DFT results

- NbN [P-6m2], Li migration by the vacancy mechanism, on Nb's site, paired with a vacancy of Nb, rich limits set by the pure elements or spontaneous vacancies, ignoring other compounds: RPBE on r2SCAN geometries (remark: the same calculation in r2SCAN missed its lab check; diffusion in real samples may be far faster) diffusion activation energy at the equilibrium vacancy concentration under Nb-rich conditions 4.50 eV, diffusion activation energy at the equilibrium vacancy concentration under N-rich conditions 2.59 eV
- Al3Ni2 [P-3m1, No. 164], vacancy-assisted Mg migration, initial Mg substitution on the Ni sublattice with an Ni vacancy, most stable pair places Mg on an Al site, chemical-potential bounds set by the pure elements or zero vacancy formation energy, no other compounds considered: optB86b-vdW on r2SCAN geometries (remark: the same calculation in r2SCAN missed its lab check; an upper bound; diffusion in real samples may be far faster) diffusion activation energy at the equilibrium vacancy concentration under Ni-rich conditions 3.75 eV, diffusion activation energy at the equilibrium vacancy concentration under Al-rich conditions 2.21 eV
- Ti2CN [I4_1/amd, No. 141], vacancy-assisted Li migration, alloy with ordered site occupancy, diffusing atom at a Ti lattice site, forming a pair with a missing Ti atom: r2SCAN meta-GGA (remark: this method missed its lab check; diffusion in real samples may be far faster) E_a for diffusion, equilibrium c_v, vs. bulk Ti 9.48 eV
- Al3Ru2 [I4/mmm, No. 139], vacancy-assisted Pt migration, initial Pt substitution on the Al sublattice with an Al vacancy, most stable pair places Pt on a Ru site, chemical-potential bounds set by the pure elements or zero vacancy formation energy, no other compounds considered: PBEsol on r2SCAN geometries (remark: the same calculation in r2SCAN missed its lab check; an upper bound; diffusion in real samples may be far faster) diffusion activation energy at the equilibrium vacancy concentration under Ru-rich conditions 2.74 eV, diffusion activation energy at the equilibrium vacancy concentration under Al-rich conditions 3.86 eV
- Pd2Si [P-62m], Ta migration by the vacancy mechanism, on Pd's site, paired with a vacancy of Pd, rich limits set by the pure elements or spontaneous vacancies, ignoring other compounds: RPBE on r2SCAN geometries (remark: the same calculation in r2SCAN missed its lab check; diffusion in real samples may be far faster) diffusion activation energy at the equilibrium vacancy concentration under Pd-rich conditions 2.80 eV, diffusion activation energy at the equilibrium vacancy concentration under Si-rich conditions 1.81 eV
- AlSc [Pm-3m, No. 221], vacancy-assisted Ir migration, Sc-substitutional, in a pair with V_Sc, rich limits at Δμ_i = 0 or zero vacancy formation energy, whichever is reached first, without other compounds: optB86b-vdW on r2SCAN geometries (remark: the same calculation in r2SCAN missed its lab check; may not be converged with the cell's size; diffusion in real samples may be far faster) diffusion activation energy at the equilibrium vacancy concentration under Sc-rich conditions 2.23 eV, diffusion activation energy at the equilibrium vacancy concentration under Al-rich conditions 1.28 eV
- ZrSi2 [Cmcm, No. 63], vacancy-assisted Os migration, substitutional on the Zr site, bound to V_Zr, lattice parameters c < a < b, chemical-potential bounds set by elemental phases or spontaneous vacancies, no competing compounds: RPBE on r2SCAN geometries (remark: the same calculation in r2SCAN missed its lab check; an upper bound; diffusion in real samples may be far faster) diffusion activation energy at the equilibrium vacancy concentration under Zr-rich conditions 6.32 eV, diffusion activation energy at the equilibrium vacancy concentration under Si-rich conditions 4.66 eV
- MoP [P-6m2], V migration by the vacancy mechanism, on Mo's site, paired with a vacancy of Mo, rich limits set by the pure elements or spontaneous vacancies, ignoring other compounds: r2SCAN meta-GGA (remark: this method missed its lab check; diffusion in real samples may be far faster) diffusion activation energy at the equilibrium vacancy concentration under Mo-rich conditions 6.29 eV, diffusion activation energy at the equilibrium vacancy concentration under P-rich conditions 4.88 eV
- Ru [P6_3/mmc, No. 194], vacancy-assisted Os migration, substitutional on the Ru site, paired with V_Ru: r2SCAN meta-GGA (remark: this method missed its lab check on differences between solutes) diffusion activation energy at the equilibrium vacancy concentration 5.49 eV, E_a for diffusion at constant c_v 2.67 eV
- Ta2AlC [P63/mmc], Sb migration by the vacancy mechanism, on Al's site, paired with a vacancy of Al: optB86b-vdW on r2SCAN geometries (remark: the same calculation in r2SCAN missed its lab check; diffusion in real samples may be far faster) E_a for diffusion, equilibrium c_v, vs. bulk Al 3.17 eV
- RuTi [Pm-3m], Sn migration by the vacancy mechanism, on Ru's site, paired with a vacancy of Ru, rich limits set by the pure elements or spontaneous vacancies, ignoring other compounds: r2SCAN meta-GGA (remark: this method missed its lab check; a structure wasn't relaxed in its final electronic state; an upper bound; diffusion in real samples may be far faster) diffusion activation energy at the equilibrium vacancy concentration under Ru-rich conditions 7.01 eV, diffusion activation energy at the equilibrium vacancy concentration under Ti-rich conditions 5.31 eV
- MoC [P-6m2, No. 187], vacancy-assisted Bi migration, Mo-substitutional, in a pair with V_Mo, rich limits at Δμ_i = 0 or zero vacancy formation energy, whichever is reached first, without other compounds: r2SCAN meta-GGA (remark: this method missed its lab check; diffusion in real samples may be far faster) diffusion activation energy at the equilibrium vacancy concentration under Mo-rich conditions 8.23 eV, diffusion activation energy at the equilibrium vacancy concentration under C-rich conditions 7.80 eV
- Mo2C [Pbcn, No. 60], vacancy-assisted Mg migration, Mo-site substitution plus Mo vacancy, a < c < b cell convention, element-rich limits at the elemental phases or spontaneous vacancy onset, ignoring other compounds: RPBE on r2SCAN geometries (remark: the same calculation in r2SCAN missed its lab check; diffusion in real samples may be far faster) diffusion activation energy at the equilibrium vacancy concentration under Mo-rich conditions 5.03 eV, diffusion activation energy at the equilibrium vacancy concentration under C-rich conditions 4.76 eV
- ScAl3 [Pm-3m, No. 221], vacancy-assisted Hf migration, initial Hf substitution on the Al sublattice with an Al vacancy, most stable pair places Hf on a Sc site, chemical-potential bounds set by the pure elements or zero vacancy formation energy, no other compounds considered: PBEsol on r2SCAN geometries (remark: the same calculation in r2SCAN missed its lab check; an upper bound; diffusion in real samples may be far faster) diffusion activation energy at the equilibrium vacancy concentration under Al-rich conditions 2.59 eV, diffusion activation energy at the equilibrium vacancy concentration under Sc-rich conditions 1.96 eV
- TiSi2 [Cmcm], Zn migration by the vacancy mechanism, on Si's site, paired with a vacancy of Si, axes a < c < b, rich limits set by the pure elements or spontaneous vacancies, ignoring other compounds: PBEsol on r2SCAN geometries (remark: the same calculation in r2SCAN missed its lab check; diffusion in real samples may be far faster) diffusion activation energy at the equilibrium vacancy concentration under Ti-rich conditions 0.95 eV, diffusion activation energy at the equilibrium vacancy concentration under Si-rich conditions 1.96 eV
- TaN [P-62m, No. 189], vacancy-assisted Mo migration, Ta-substitutional, in a pair with V_Ta, rich limits at Δμ_i = 0 or zero vacancy formation energy, whichever is reached first, without other compounds: optB86b-vdW on r2SCAN geometries (remark: the same calculation in r2SCAN missed its lab check; may not be converged with the cell's size; diffusion in real samples may be far faster) diffusion activation energy at the equilibrium vacancy concentration under Ta-rich conditions 6.74 eV, diffusion activation energy at the equilibrium vacancy concentration under N-rich conditions 4.06 eV